ScAgP2O7 (C2), neutral O vacancy (site 3 of 4), 33-atom cell / HSE / computed largest E_g near the Fermi energy: 4.816 eV / computed highest occupied to lowest unoccupied eigenvalue gap: 4.816 eV
Mg7PdC4 (Fd-3m, no. 227), two solute atoms far from each other / r²SCAN (remark: doubtful) / pair interaction energy E_int (negative values indicate attraction): -1.028 eV